DFT results

crystal, case, method, remark, result
amorphous SiO₂ with a surface OH density of 4.1 nm⁻², "C atom (in C2H6Al; bonded to 3 H and Al; one of 2 alike) of reacted AlHMe2 (split into C2H6Al (on O) and H (on Si)), areal coverage of 0.69 per square nanometer", r2SCAN+rVV10, "one small patch, and a learned potential made the glass; the surface is metastable, as it has a lower form; other products may be lower", minimum C–H bond length 1.09 Å; maximum C–H bond length 1.10 Å; internuclear distance of the carbon-aluminum bond 1.95 Å; height above the topmost non-hydrogen atom of the adsorbate-free surface 0.8 Å
clean (0001) face of Al₂O₃ in the alpha phase, "C atom (bonded to 3 H and C, and to Al of the surface) of intact adsorbed GaEt3, areal coverage of 0.73 per square nanometer", r2SCAN+rVV10, "at best metastable, as a reacted form is lower", minimum C–H bond length 1.09 Å; maximum C–H bond length 1.11 Å; r(C-C) 1.54 Å; bond length between adsorbate C and surface Al 2.35 Å; height above the topmost non-hydrogen atom of the adsorbate-free surface 2.5 Å
"O-covered Ir(111) (0.25 ML, fcc sites, 2×2)", "C atom (bonded to 3 H and N; C-N 1.45 Å; one of 2 alike) of intact adsorbed Ta(NMe2)5, areal coverage of 0.98 per square nanometer", r2SCAN+rVV10, "at best metastable, as a reacted form is lower", minimum C–H bond length 1.09 Å; maximum C–H bond length 1.10 Å; height above the topmost non-hydrogen atom of the adsorbate-free surface 2.3 Å
"Ru(0001), with a quarter layer of O in hcp hollows (2×2)", "C atom (bonded to 3 H and C; 2.1 Å above the adsorbate-free surface's top heavy atom) of intact adsorbed acetylacetone (enol), coverage 0.99 per nm²", r2SCAN+rVV10, -, minimum C–H bond length 1.09 Å; maximum C–H bond length 1.10 Å; r(C-C) 1.49 Å
half-monolayer (2×1) phase of O in triply coordinated sites on Mo(110), "C atom (in C2H5; bonded to 3 H and C) of reacted GaEt3 (split into C4H10Ga (on O) and C2H5 (on Mo)), areal coverage of 0.89 per square nanometer", r2SCAN+rVV10, other products may be lower, minimum C–H bond length 1.09 Å; maximum C–H bond length 1.10 Å; r(C-C) 1.52 Å; height above the topmost non-hydrogen atom of the adsorbate-free surface 1.7 Å
"hydroxylated monoclinic HfO2(-111), with 2.3 terminal OH and 2.3 bridging OH per nm²", "C atom (in C9H24HfN3; bonded to 3 H and N; one of 3 alike) of the adsorbed product of the step O-H* + Hf(NEtMe)4 → O-Hf(NEtMe)3* + HNEtMe, coverage 0.76 per nm²", r2SCAN+rVV10, the product may have lower forms, minimum C–H bond length 1.09 Å; maximum C–H bond length 1.10 Å; internuclear distance of the carbon-nitrogen bond 1.45 Å; height above the topmost non-hydrogen atom of the adsorbate-free surface 4.1 Å
"Si(100)-(2×1), with one H on each dimer atom", "C atom (in C2H6Al; bonded to 3 H and Al; one of 2 alike) of reacted AlHMe2 (inserted into a surface Si-Si bond), coverage 0.85 per nm²", r2SCAN+rVV10, other products may be lower, minimum C–H bond length 1.09 Å; maximum C–H bond length 1.10 Å; internuclear distance of the carbon-aluminum bond 1.96 Å; height above the topmost non-hydrogen atom of the adsorbate-free surface 3.2 Å